Calculations on Hf5Si3 [P63/mcm] with DFT-PBEsol yield a reflectance (589 nm) of 53.41 %, an optical constant n at 193 nm of 2.260 and an optical extinction coefficient at a wavelength of 193 nm of 2.543. With DFT-PBEsol, we obtain for full-Heusler Co₂MnGe (+0.8% biaxial strain in the (001) plane) a reflectance (589 nm) of 58.73 %, an optical constant n at 589 nm of 4.584, an optical extinction coefficient at a wavelength of 589 nm of 3.639, an optical constant n at 193 nm of 2.013 and an optical extinction coefficient at a wavelength of 193 nm of 1.753. Calculations on tetragonal In₅RhEr [P4/mmm] with MS1 yield a reflectance (589 nm) of 61.02 %, an optical constant n at 589 nm of 3.087, an optical extinction coefficient at a wavelength of 589 nm of 3.870, an optical constant n at 193 nm of 1.174 and an optical extinction coefficient at a wavelength of 193 nm of 2.115. Calculations on V5Ir [Cmmm] (at 6 GPa) with DFT-r2SCAN yield a reflectance (589 nm) of 62.67 %, an optical constant n at 589 nm of 3.481, an optical extinction coefficient at a wavelength of 589 nm of 4.150, an optical constant n at 193 nm of 1.064 and an optical extinction coefficient at a wavelength of 193 nm of 2.615. With DFT-PBEsol, we obtain for orthorhombic ZnFe₂Hf₂ [Immm] a reflectance (589 nm) of 56.11 %, an optical constant n at 589 nm of 2.824, an optical extinction coefficient at a wavelength of 589 nm of 3.333, an optical constant n at 193 nm of 1.320 and an optical extinction coefficient at a wavelength of 193 nm of 2.084. Calculations on tetragonal Ag₂Au₄Y [I4/mmm] with DFT-PBEsol yield a reflectance (589 nm) of 69.35 %, an optical constant n at 589 nm of 1.278, an optical extinction coefficient at a wavelength of 589 nm of 3.390 and an optical extinction coefficient at a wavelength of 193 nm of 1.652. Calculations on orthorhombic CuSrCa₂O₄ [Cmmm] with TM yield a reflectance (589 nm) of 9.883 %, an optical constant n at 589 nm of 1.912, an optical extinction coefficient at a wavelength of 589 nm of 0.084, an optical constant n at 193 nm of 2.051 and an optical extinction coefficient at a wavelength of 193 nm of 1.048. Calculations on monoclinic HgCd₅O₆ [C2/m] (+1.6% biaxial strain in the (001) plane) with DFT-PBEsol yield a reflectance (589 nm) of 24.22 %, an optical constant n at 589 nm of 2.763, an optical extinction coefficient at a wavelength of 589 nm of 0.650, an optical constant n at 193 nm of 1.765 and an optical extinction coefficient at a wavelength of 193 nm of 1.277. With DFT-PBEsol, we obtain for tetragonal AgMnSc₂C [P4/mmm] a reflectance (589 nm) of 38.48 %, an optical constant n at 589 nm of 2.358, an optical extinction coefficient at a wavelength of 589 nm of 2.014, an optical constant n at 193 nm of 1.475 and an optical extinction coefficient at a wavelength of 193 nm of 1.881. With DFT-PBEsol, we obtain for alpha-Cr a reflectance (589 nm) of 62.38 %, an optical constant n at 589 nm of 4.453 and an optical constant n at 193 nm of 0.836. Experiment gives Cr (Im-3m) a refractive index of 3.2112 (at 589.29 nm). With DFT-PBEsol, we obtain for tetragonal GaAlAu₂Se₄ [I4̄] a reflectance (589 nm) of 33.68 %, an optical constant n at 589 nm of 3.086, an optical extinction coefficient at a wavelength of 589 nm of 1.385, an optical constant n at 193 nm of 2.143 and an optical extinction coefficient at a wavelength of 193 nm of 1.836. With DFT (LDA), we obtain for cubic Cu₂Pd₆B [Fm3̄m] (+3% biaxial strain in the (001) plane) a reflectance (589 nm) of 63.28 %, an optical constant n at 589 nm of 2.053, an optical extinction coefficient at a wavelength of 589 nm of 3.611, an optical constant n at 193 nm of 1.562 and an optical extinction coefficient at a wavelength of 193 nm of 1.619. Calculations on SbNO2F6 [Cmmm] with r²SCAN+D3(BJ) yield a reflectance (589 nm) of 4.736 %, an optical constant n at 589 nm of 1.556, an optical extinction coefficient at a wavelength of 589 nm of 0.000, an optical constant n at 193 nm of 1.825 and an optical extinction coefficient at a wavelength of 193 nm of 0.061. Calculations on A15 Nb₃Si with DFT-r2SCAN yield a reflectance (589 nm) of 57.50 %, an optical constant n at 589 nm of 3.758, an optical extinction coefficient at a wavelength of 589 nm of 3.568, an optical constant n at 193 nm of 1.895 and an optical extinction coefficient at a wavelength of 193 nm of 2.415. With mBJ, we obtain for LiRuS3 [R-3] a reflectance (589 nm) of 36.94 %, an optical constant n at 589 nm of 1.513, an optical extinction coefficient at a wavelength of 589 nm of 1.812, an optical constant n at 193 nm of 1.230 and an optical extinction coefficient at a wavelength of 193 nm of 0.833. With DFT-r2SCAN, we obtain for Mg4PtPd2Ag [R-3m] a reflectance (589 nm) of 70.21 %, an optical constant n at 589 nm of 1.139, an optical extinction coefficient at a wavelength of 589 nm of 3.273 and an optical extinction coefficient at a wavelength of 193 nm of 1.303. Calculations on tetragonal In₅NiY [P4/mmm] with DFT-r2SCAN yield a reflectance (589 nm) of 63.76 %, an optical constant n at 589 nm of 3.305, an optical extinction coefficient at a wavelength of 589 nm of 4.236, an optical constant n at 193 nm of 0.711 and an optical extinction coefficient at a wavelength of 193 nm of 2.225. With DFT (LDA), we obtain for orthorhombic NiSi [Pmmn] a reflectance (589 nm) of 53.52 %, an optical constant n at 589 nm of 3.455, an optical extinction coefficient at a wavelength of 589 nm of 3.144, an optical constant n at 193 nm of 1.757 and an optical extinction coefficient at a wavelength of 193 nm of 2.740. Experiment gives NiSi (Pnma) a refractive index of 2.599 (at 619.9 nm, polycrystalline film). Calculations on HgGeSe [P3m1] with mBEEF yield a reflectance (589 nm) of 48.20 %, an optical constant n at 589 nm of 4.557, an optical extinction coefficient at a wavelength of 589 nm of 2.076, an optical constant n at 193 nm of 0.715 and an optical extinction coefficient at a wavelength of 193 nm of 1.898. Calculations on tetragonal In₄Mn₄Nb₃Ta₅ [I4mm] (at 5 GPa) with DFT-r2SCAN yield a reflectance (589 nm) of 58.44 %, an optical constant n at 589 nm of 4.469, an optical extinction coefficient at a wavelength of 589 nm of 3.619, an optical constant n at 193 nm of 1.377 and an optical extinction coefficient at a wavelength of 193 nm of 2.742. Calculations on tetragonal Cd₄CsN₂As [P4/mmm] with DFT-r2SCAN yield a reflectance (589 nm) of 32.40 %, an optical constant n at 589 nm of 3.192, an optical extinction coefficient at a wavelength of 589 nm of 1.147, an optical constant n at 193 nm of 1.381 and an optical extinction coefficient at a wavelength of 193 nm of 1.440. With DFT-r2SCAN, we obtain for monoclinic ZrYBa₂O₆ [C2/m] (+2.25% biaxial strain in the (010) plane) a reflectance (589 nm) of 6.279 %, an optical constant n at 589 nm of 1.666, an optical extinction coefficient at a wavelength of 589 nm of 0.052, an optical constant n at 193 nm of 2.615 and an optical extinction coefficient at a wavelength of 193 nm of 0.912. Calculations on monoclinic Pt₂NbSe₆ [C2/m] with r²SCAN+D3(BJ) yield a reflectance (589 nm) of 42.34 %, an optical constant n at 589 nm of 3.869, an optical extinction coefficient at a wavelength of 589 nm of 1.770, an optical constant n at 193 nm of 1.855 and an optical extinction coefficient at a wavelength of 193 nm of 1.676. With DFT-r2SCAN, we obtain for orthorhombic ZrNbLa₄O₁₀ [Amm2] a reflectance (589 nm) of 9.630 %, an optical constant n at 589 nm of 1.879, an optical extinction coefficient at a wavelength of 589 nm of 0.167, an optical constant n at 193 nm of 2.357 and an optical extinction coefficient at a wavelength of 193 nm of 1.035.